| Crystal | Symmetry | System | Theory | Remark | Result |
|---|---|---|---|---|---|
| BaSrIrMg | R3m | -1.2% biaxial strain in the (0001) plane | r2SCAN | - | out-of-plane strain ε$_⊥$ for the (0001) orientation 0.848 % |
| LaAuCuGa$_2$ | P4/nmm | +1% biaxial strain in the (001) plane | PBEsol | - | atomic volume 19.1 Å3/atom |
| NaBaSrO6At | F-43m | - | PBEsol | - | calculated band-gap energy 1.09 eV |
| Ni$_3$Li | I4/mmm | - | r2SCAN | doubtful: it includes the strain energy of another functional's geometry | formation enthalpy 0.05 eV per atom |
| Sr$_4$Ni$_3$P | Pmm2 | - | HISS+SOC | - | calculated band-gap energy 0.00 eV |
| BaMn$_2$In$_2$ | I4/mmm | - | r2SCAN | - | net magnetic moment μ 0.00 μB per atom |
| Al3B5Sb5As3 | P3m1 | - | N12-SX | - | calculated band-gap energy 0.00 eV |
| Ti$_6$In$_2$N | P4/mmm | - | LDA | doubtful: it includes the strain energy of another functional's geometry | formation enthalpy -0.72 eV per atom |